Simulation summary

| formula | case | theory | remark | IR band intensity per simulation cell (electric field along the surface normal) [km/mol] |
|---|---|---|---|---|
| α-cristobalite SiO2(101) surface with 4.9 single silanol groups per nm² | band of the rock of CH3 bonded to C (mixed with the antisymmetric Hf-O stretch of O bonded to C and Hf; the 4th highest in wavenumber of 5 such; one mode per cell) at the reacting site after the step O-H* + Hf(OiPr)4 → O-Hf(OiPr)3* + iPrOH, in-plane cell area of 1.6 nm² | r2SCAN+rVV10 | not checked against measurements; the product may have lower forms | 5.8 |
| otherwise H-covered Si(110) | band of the symmetric Ge-H stretch of GeH3 bonded to Ge (2 modes per cell) at the reacting site after the step Ge2H6(g) → GeH3* + GeH3* (at two bonded surface atoms (bare Ge and bare Ge)), 1.3 nm² cell | r2SCAN+rVV10 | not checked against measurements; the product may have lower forms | 69 |
| β-Si3N4(0001) with 6.0 NH2 and 6.0 NH per nm² | band of the antisymmetric N-H stretch of weakly hydrogen-bonded NH2 bonded to Si (one mode per cell) at the reacting site before the step N-HfCl(NH2)2* + NH3 → N-Hf(NH2)3* + HCl (earlier: HfCl4 binds at N-H and loses Cl as HCl, then NH3 replaces the grafted group's Cl with NH2, releasing HCl (twice)), 1.5 nm² cell | r2SCAN+rVV10 | not checked against measurements | 2.1 |
| hydroxylated (-111)-oriented monoclinic HfO2 surface with 2.3 × 10¹⁴ terminal and 2.3 × 10¹⁴ bridging OH per cm² | band of the antisymmetric Hf-O stretch of O bonded to three Hf and Mo (mixed with the antisymmetric Mo-F stretch of F bonded to Hf and Mo; the lower in wavenumber of 2 such; one mode per cell) at the reacting site after the step O-H* + MoF6 → O-MoF5* + HF, in-plane cell area of 1.3 nm² | r2SCAN+rVV10 | not checked against measurements; other bonds also changed, which the equation doesn't show; the product may have lower forms; less sure, as it couples to atoms that were held | 0.6 |